First-principles data

Crystal & Symmetry & System & Functional & Mean electron mass [electron masses] \\
\hline
Sn3Br4I2 & P-3m1 & -2% biaxial strain in the (0001) plane & DFT (r2SCAN) & 0.51 \\